First-principles data

antiparallel bilayer of MgBr2 on ZrSe2 with its upper layer shifted 1/6 of the cell's long diagonal from AbC CbA stacking, AbC AcB at 1/3, sites lettered bottom first, anions capitalized, common strained lattice; r2SCAN+rVV10 (remark: not checked against measurements); stacking energy with respect to AbC AcB: 39.57 meV per unit cell; vertical separation between the closest atomic planes of neighboring layers: 3.581 Å; Δφ (electrostatic potential in vacuum, above minus below): 108.7 mV
the reaction Rh(CH2CHCHCH2)(Cp)* → Rh(CH2CHCHCH)(Cp)* + H* on Rh(111) precovered with 1.9 (Cp) per nm², 1.57 nm² cell; rev-vdW-DF2 (remark: this method missed its lab check on clean surfaces' barriers; an adsorbate's ring lies on the surface, and has nearly left its metal; an adsorbed state may be short-lived); activation energy (Ea) relative to the adsorbed reactant state: 0.62 eV
near-interfacial silicon vacancy in a SiO2/Si0.75Ge0.25 heterostructure ((110) orientation, Si0.75Ge0.25 strained in plane to match silicon), interface 1, 8.7 Å into Si0.75Ge0.25, 4×Si coordination; DFT-HSE06 (remark: one site in one model); integrated spin density in charge state 0: 0.00 μB; d_min(Si–Si) across the vacancy, q = 0: 2.87 Å
hydroxylated α-Al2O3(0001) (15.3 bridging OH/nm²), surface O atom (bonded to H and 2 Al, and to Al of the adsorbate; 0.1 Å above the adsorbate-free surface's top heavy atom) beside the adsorbed product of the step (O)2AlCl* + H2O → (O)2Al(OH)* + HCl (earlier: AlCl3 monomer binds at O-H and loses Cl as HCl, then the grafted group loses Cl as HCl to another O-H), adsorbate coverage of 0.73 per nm²; HSE06 ΔSCF on r2SCAN+rVV10 geometries (remark: its lab check passed, but had no case like this; the product may have lower forms); binding energy Eb of the oxygen 1s level with respect to the vacuum level of the surface without adsorbates (calibrated to one measured line): 536.99 eV; O 1s relative binding energy (substrate line set to zero): 2.83 eV
3C-SiC [F-43m], P on Si's site next to a vacancy of C, 3C polytype, charge 0, spin 1/2, about Cs symmetry, nucleus: Si with 3 C at 1.88 to 1.98 Å, 3.03 Å from the atom with the most spin, mean of 2 alike; r2SCAN on HSE06 geometries (remark: the isotropic part lacks core polarization); ²⁹Si isotropic hf coupling (Axx + Ayy + Azz)/3: -12.7 MHz; A_dip(²⁹Si) (A∥ = A_iso + 2A_dip): -6.44 MHz
zinc-blende GaP [F-43m, cubic], missing Ga atom, net spin moment: 3 μB for charge 0, 2 μB for charge -1; DFT-r2SCAN (remark: the spin is unsure; such values missed their lab check); Franck–Condon relaxation energy in charge state 0 after a vertical transition from charge state -1: 0.18 eV; Huang–Rhys S of the final charge state 0 after a vertical transition at the geometry of charge state -1: 11; ħω_eff, charge state q = 0, along the 0/-1 configuration coordinate: 15 meV; Franck–Condon relaxation energy in charge state -1 after a vertical transition from charge state 0: 0.22 eV; Huang–Rhys S of the final charge state -1 after a vertical transition at the geometry of charge state 0: 12; ħω_eff, charge state q = -1, along the 0/-1 configuration coordinate: 18 meV
gas-phase protolytic ligand exchange between Al(CH3)2Cl and HN(CH3)2 forming Al(N(CH3)2)(CH3)Cl and CH4; ωB97M-V//ωB97X-D3(BJ); H(products) − H(reactants) at 298 K: -93.8 kJ/mol; Gibbs free energy of reaction at 100 °C and 1 bar: -79.5 kJ/mol; Gibbs free energy of reaction at 200 °C and 1 bar: -75.7 kJ/mol; Gibbs free energy of reaction at 300 °C and 1 bar: -71.9 kJ/mol; Gibbs free energy of reaction at 400 °C and 1 bar: -68.0 kJ/mol
W(110), with half a layer of O in threefold hollows (2×1), after adsorbing 10.6 Cl per nm², reaction Cl(g) → Cl(surface), 1.13 nm² cell; r2SCAN+rVV10 (remark: this method missed its lab check; a rebuilt layer, which a real surface needn't reach); average ΔE of reaction over the coverage range from zero to the present coverage: -3.07 eV